DFT results

- Ba4Al6O12Te (I-43m): DFT (r2SCAN) a 9.605 Å, density 3.863 g/cc, mean NN distance 1.999 Å
- NaSr2Ca2B3N6 (Fmmm): SevenNet-l3i5 (machine-learned potential) (remark: without LO-TO splitting) ω_max(Γ) 1750 1/cm
- Np (P4/nmm): hybrid DFT (HSE06) (remark: without LO-TO splitting) ω_max(Γ) 161 1/cm
- CrCo2Ge (P4/mmm): DFT (PBEsol) (remark: without LO-TO splitting) ω_max(Γ) 300 1/cm